Computed values

Compound; Case; Functional; Remark; Final-state contribution to the Zn 2p3/2 core-level shift relative to the substrate peak [eV]
hydroxylated (0001) slab of wurtzite ZnO (bridging OH: 5.6 nm⁻²); "surface Zn atom (bonded to 3 O, and to O of the adsorbate; 1.2 Å below the adsorbate-free surface's top heavy atom) beside the adsorbed product of the step O-InMe(dmp)* + H2O → O-In(OH)(dmp)* + CH4 (earlier: InMe2(dmp) binds at O-H and loses Me as CH4; dmp = 3-dimethylaminopropyl), surface concentration Γ = 0.92 nm⁻²"; r2SCAN ΔSCF on r2SCAN+rVV10 geometries; "its lab check passed, but had no case like this; the slab has an unscreened polarization field; the product may have lower forms"; 0.26